At the PET-OMat-S (machine-learned potential) level, Ag7La2Zn (Amm2, orthorhombic) (remark: doubtful: the cell and its end members may not have kept one structure) shows an energy of mixing from LaZn4 and LaAg4 in the Cmcm structure of -9.850 meV/atom.
At the r²SCAN level, Ag5La2Zn3 (C2, monoclinic) (remark: doubtful: the cell and its end members may not have kept one structure) shows an energy of mixing from LaZn4 and LaAg4 in the Cmcm structure of 9.636 meV/atom.
According to PET-OMat-S (machine-learned potential), AgLa2Zn7 (Amm2, orthorhombic) (remark: doubtful: the cell and its end members may not have kept one structure) has an energy of mixing from LaZn4 and LaAg4 in the Cmcm structure of 11.98 meV/atom.